Computed values

| Formula | Symmetry | Case | Method | Mean nearest-neighbour (NN) spacing [Å] | Shortest P–neighbor distance in the first coordination shell [Å] | Maximum distance from P to its first-shell neighbors [Å] |
|---|---|---|---|---|---|---|
| Rb₂K₂BeAsP | R3m, No. 160 | uniaxial [112̄0] strain of -3%, laterally clamped | r²SCAN | 2.809 | 1.975 | 1.975 |